CuSn2 (space group Fm-3m), on the lattice of PdSn2 by hybrid DFT (HSE06) => calculated band-gap energy 0.0 eV
ordered Ag2SnSTe1.5Se0.5 (space group P1, triclinic) by HISS => calculated band-gap energy 1.1 eV